monoclinic MnSe₂O₆ (No. 14), under uniaxial strain of +3% in the [001] direction, other dimensions fixed by PBEsol → reciprocal of the direction-averaged inverse hole effective mass 3.184 m0, highest spin moment of any atom 2.679 Bohr magnetons, strain energy 2.162 meV per atom, stress along the uniaxial loading direction (positive for tension) 2.106 GPa
orthorhombic LiYAgP₂ (No. 47) by PBEsol → D(E) averaged from about 0.2 eV below to about 0.2 eV above EF 0.380 states/eV per atom
tetragonal InGa₃Al₂N₆ (No. 115), under biaxial strain of +1.5% in the (001) plane by MACE-MPA-0 (machine-learned potential) → strain energy 3.442 meV per atom, mean in-plane stress σ∥ (positive = tensile) 3.044 GPa
MoTe₂, atomically thin sheet, under an in-plane biaxial strain of +3.6% by PET-OMat-S (machine-learned potential) (remark: without LO-TO splitting) → highest phonon wavenumber at q = 0 (without LO–TO splitting) 279 cm-1
orthorhombic GaVO₄ (No. 65) by MACE-MPA-0 (machine-learned potential) (remark: without LO-TO splitting) → highest phonon wavenumber at q = 0 (without LO–TO splitting) 736 cm-1
trigonal Ag₂CuSn (No. 156), external pressure of 10 GPa by PBE → relative volume variation -9.687 %
Ba2AlTaO6 (Fm-3m) by PBEsol → Debye temperature from elastic constants 528.6 K
rhombohedral GeSi₅N₈ (No. 166) by PBEsol (remark: without LO-TO splitting) → highest phonon wavenumber at q = 0 (without LO–TO splitting) 928 cm-1
InGa2AlO6 (R3), -3% uniaxial strain along [11-20] by HSE06@PBE → calculated band gap 4.38 eV
Hf₂ZrS₆, atomically thin sheet by LDA → conduction band minimum below the vacuum level 5.52 eV
HfZrSiGeTe₈, atomically thin sheet, uniaxial Δa/a0 = +2% at fixed transverse dimensions, with a the shortest lattice vector by optB88-vdW → average electron effective mass 0.34 m0
tetragonal Pd₅CdSe (No. 123) by MACE-MPA-0 (machine-learned potential) → lowest ω_opt(Γ) (< 0 if imaginary) 78.65 cm-1
rhombohedral LuWAs₃ (No. 167), external pressure of 4 GPa by PET-OMAD-S (machine-learned potential) → cell volume per atom 19.7 A^3/atom
ZnSc₂O₄ spinel by MACE-MPA-0 (machine-learned potential) (remark: without LO-TO splitting) → highest phonon wavenumber at q = 0 (without LO–TO splitting) 603 cm-1
monoclinic CuNi₃Sn₂Bi (No. 8), uniaxially strained by +1% along [001] by PBE → D(E) averaged from about 0.2 eV below to about 0.2 eV above EF 0.581 states/eV per atom, strain energy 0.324 meV per atom, stress along the uniaxial loading direction (positive for tension) 0.578 GPa
rhombohedral Ge₃Si₃N₈ (No. 166), uniaxially strained by +2.4% along [0001] by HSE06@PBE → calculated direct band gap 3.686 eV